Sr2Ga3Al5 (C222), Ni incorporated on the Al sublattice (site 2 of 4), site fraction 1/15 | PBEsol | density of states within about 0.4 eV of the Fermi level 0.269 states/eV per atom
Cu2HgSnS2Te2 (Fmm2), Zn incorporated on the Hg sublattice, site fraction 1/4 | PBEsol | density of states within about 0.4 eV of the Fermi level 0.187 states/eV per atom
Sc3FeSi3 (C2/m), Hf incorporated on the Sc sublattice (10-fold site), site fraction 1/18 | r²SCAN+SOC | density of states within about 0.4 eV of the Fermi level 0.573 states/eV per atom
Ti3WAl2 (P4/mmm), neutral Ti on the W site, calculated in a cell of 24 atoms | HSE06 | density of states within about 0.4 eV of the Fermi level 0.510 states/eV per atom
B8 AlAs, S incorporated on the As sublattice, x_S = 16.7% | revTPSS | density of states within about 0.4 eV of the Fermi level 0.162 states/eV per atom
FePt6Cu (P4/mmm) | PBEsol | density of states within about 0.4 eV of the Fermi level 0.884 states/eV per atom | spin polarisation near the Fermi level -9.96 % | largest spin moment on one atom 3.218 μB
U2Ir2Sn (P4/mbm) | GAM | density of states within about 0.4 eV of the Fermi level 2.027 states/eV per atom | spin polarisation near the Fermi level 67.67 % | largest spin moment on one atom 2.065 μB
Rh2InP (Pmmn), neutral Rh vacancy, calculated in a cell of 32 atoms | HSE06 | density of states within about 0.4 eV of the Fermi level 0.275 states/eV per atom
1T-HfTe2 (P-3m1), Pd substituting for Hf, 1 in 9 | optPBE-vdW | density of states within about 0.4 eV of the Fermi level 0.349 states/eV per atom
Co3Ni4Cu (P4mm) | HSE06 (remark: doubtful: the cell isn't fully relaxed) | density of states within about 0.4 eV of the Fermi level 0.416 states/eV per atom | spin polarisation near the Fermi level -47.43 % | largest spin moment on one atom 2.175 μB
SrGaP2O8 (C2/m) | r2SCAN | density of states within about 0.4 eV of the Fermi level 0.625 states/eV per atom
PtRh2S4 (I41/amd), neutral S vacancy, calculated in a cell of 28 atoms | r2SCAN | density of states within about 0.4 eV of the Fermi level 0.529 states/eV per atom
Ni5O8 (R-3m), neutral Cu interstitial, 26-atom cell | GAM | density of states within about 0.4 eV of the Fermi level 0.553 states/eV per atom | spin polarisation near the Fermi level 6.93 % | net spin moment of the cell 6.247 μB | largest spin moment on one atom 1.197 μB
V14WMo (Cmmm), neutral W on the vanadium site (site 2 of 6), calculated in a cell of 32 atoms | PBEsol | density of states within about 0.4 eV of the Fermi level 1.394 states/eV per atom
Sc2N (R-3m) | PBEsol | density of states within about 0.4 eV of the Fermi level 0.805 states/eV per atom
W5GeSi9 (I4mm) | LAK | density of states within about 0.4 eV of the Fermi level 0.098 states/eV per atom
ZnGa8Al2 (P4/mmm), neutral Ga vacancy (site 2 of 3), 33-atom cell | PBEsol | density of states within about 0.4 eV of the Fermi level 0.388 states/eV per atom
MoIr4Cu3Al4 (C2) | vdW-DF3-opt1 | density of states within about 0.4 eV of the Fermi level 0.498 states/eV per atom
Ni4Cu3Al (Pmm2) | r²SCAN+rVV10 | density of states within about 0.4 eV of the Fermi level 0.746 states/eV per atom
AgAuSn (F-43m), neutral native Sn interstitial, calculated in a cell of 24 atoms | r2SCAN | density of states within about 0.4 eV of the Fermi level 0.328 states/eV per atom
In3AlAsSb3 (P3m1), Si incorporated on the As sublattice, site fraction 1/4 | BEEF-vdW | density of states within about 0.4 eV of the Fermi level 0.186 states/eV per atom
VTeSe4 (C2/m) | r²SCAN+D3(BJ) | density of states within about 0.4 eV of the Fermi level 0.304 states/eV per atom | spin polarisation near the Fermi level 49.32 % | largest spin moment on one atom 1.596 μB
NbRh (P4/mmm), Mn incorporated on the Nb sublattice, site fraction 1/16 | r2SCAN | density of states within about 0.4 eV of the Fermi level 0.735 states/eV per atom
Ag2SnGeTe4 (Fmm2), neutral H at an interstitial site, calculated in a cell of 32 atoms | r²SCAN+SOC | density of states within about 0.4 eV of the Fermi level 0.200 states/eV per atom